First-principles data

Crystal, Symmetry, Method, Result
Mn2CoB2, "P4/mbm, tetragonal", r2SCAN with spin–orbit coupling, spin part of the magnetisation 1.78 T
WCrPt6, "P4/mmm, tetragonal", r²SCAN, net magnetization 0.42 T; electron spin polarisation at εF 54 %
K3SiSe3, "C2/m, monoclinic", r2SCAN+rVV10, Si–Se nearest-neighbor distance 2.28 Å; K–Se nearest-neighbor distance 3.24 Å
NiPdCuGa, F-43m, r²SCAN, bare Drude plasma energy 6.59 eV; lowest plasmon excitation energy 14.12 eV; localised surface plasmon Q factor (−ε1/ε2) for 633 nm light 0.25; solar absorptivity of the opaque material 35 %; visible transmittance T_vis at a film thickness of 10 nm 30 %; average interband ε₂ between 800 and 2500 nm 19